According to r²SCAN+rVV10, KAs4O6Cl (space group P6/mmm) has an electrons per atom (filled shells, O 2p) of 4.9, a band centre from the valence band top (filled shells, O 2p) of -3.66 eV, an electrons per atom (filled shells, Cl 3p) of 5.7 and a band centre from the valence band top (filled shells, Cl 3p) of -1.09 eV.

According to r²SCAN+rVV10, Cs2TlCl5 (space group Pnma) has an electrons per atom (filled shells, Cs 5p) of 6.0, a band centre from the valence band top (filled shells, Cs 5p) of -5.79 eV, an electrons per atom (filled shells, Tl 6s) of 1.0, a band centre from the valence band top (filled shells, Tl 6s) of -5.55 eV, an electrons per atom (filled shells, Tl 6p) of 1.4 and an electrons per atom (filled shells, Cl 3p) of 5.5.

According to r2SCAN, Y<sub>3</sub>Ir<sub>9</sub>Sn<sub>3</sub>Si<sub>2</sub> (space group P-62m) has an electrons per atom (filled shells, Y 4d) of 2.1, a band centre from the Fermi level (filled shells, Y 4d) of -3.06 eV, an electrons per atom (filled shells, Ir 5d) of 8.1, a band centre from the Fermi level (filled shells, Ir 5d) of -2.88 eV, an electrons per atom (filled shells, Sn 5s) of 1.3 and a band centre from the Fermi level (filled shells, Sn 5s) of -8.69 eV.

At the r²SCAN+rVV10 level, La6PtS5 (space group C2/m) shows an electrons per atom (filled shells, La 5d) of 2.1, an electrons per atom (filled shells, La 4f) of 0.2, a band centre from the Fermi level (filled shells, La 4f) of -2.84 eV, an electrons per atom (filled shells, Pt 5d) of 8.9, a band centre from the Fermi level (filled shells, Pt 5d) of -3.60 eV and an electrons per atom (filled shells, S 3p) of 4.5.

According to r2SCAN, Rb2Li3GaO4 (space group Ibam) has an electrons per atom (filled shells, O 2p) of 5.3 and a band centre from the valence band top (filled shells, O 2p) of -1.12 eV.

At the r2SCAN level, Tl<sub>2</sub>VTe<sub>3</sub>O<sub>12</sub> (space group R-3m) shows an electrons per atom (filled shells, Tl 6s) of 1.9, a band centre from the valence band top (filled shells, Tl 6s) of -3.89 eV, an electrons per atom (filled shells, Tl 6p) of 0.4, a band centre from the valence band top (filled shells, Tl 6p) of -4.25 eV, an electrons per atom (filled shells, V 3d) of 2.9 and a band centre from the valence band top (filled shells, V 3d) of -3.76 eV.

According to r2SCAN, orthorhombic lanthanum indium oxide (space group Pnma) has an electrons per atom (filled shells, In 5p) of 0.7, a band centre from the valence band top (filled shells, In 5p) of -2.67 eV, an electrons per atom (filled shells, O 2p) of 4.9 and a band centre from the valence band top (filled shells, O 2p) of -1.52 eV.

According to r²SCAN+rVV10, C<sub>6</sub>H<sub>13</sub>HgNO<sub>2</sub>Se (space group P2<sub>1</sub>) has an electrons per atom (filled shells, C 2p) of 2.9, a band centre from the valence band top (filled shells, C 2p) of -5.31 eV, an electrons per atom (filled shells, O 2p) of 4.7, a band centre from the valence band top (filled shells, O 2p) of -3.88 eV, an electrons per atom (filled shells, Se 4p) of 4.0 and a band centre from the valence band top (filled shells, Se 4p) of -1.85 eV.

At the r2SCAN level, Y<sub>6</sub>Cu<sub>11</sub>O<sub>24</sub> (space group P-1) shows an electrons per atom (filled shells, Y 4d) of 1.1, a band centre from the valence band top (filled shells, Y 4d) of -3.77 eV, an electrons per atom (filled shells, Cu 3d) of 9.1, a band centre from the valence band top (filled shells, Cu 3d) of -3.54 eV, an electrons per atom (filled shells, O 2p) of 5.0 and a band centre from the valence band top (filled shells, O 2p) of -3.52 eV.

At the r²SCAN+U level, V2O4F (space group Cc) shows an electrons per atom (filled shells, V 3d) of 2.9, a band centre from the valence band top (filled shells, V 3d) of -4.14 eV, an electrons per atom (filled shells, O 2p) of 4.7, a band centre from the valence band top (filled shells, O 2p) of -3.57 eV, an electrons per atom (filled shells, F 2p) of 5.5 and a band centre from the valence band top (filled shells, F 2p) of -5.76 eV.

According to r2SCAN, Ca2O6RhSn (space group P21/c, #14) has an electrons per atom (filled shells, Rh 4d) of 7.0, a band centre from the valence band top (filled shells, Rh 4d) of -3.17 eV, an electrons per atom (filled shells, Sn 5s) of 0.6, a band centre from the valence band top (filled shells, Sn 5s) of -7.49 eV, an electrons per atom (filled shells, Sn 5p) of 0.9 and a band centre from the valence band top (filled shells, Sn 5p) of -4.93 eV.

According to r²SCAN+U+rVV10, β-TiCl3 (space group P63/mcm) has an electrons per atom (filled shells, Ti 3d) of 2.4, an electrons per atom (filled shells, Cl 3p) of 5.4 and a band centre from the valence band top (filled shells, Cl 3p) of -3.33 eV.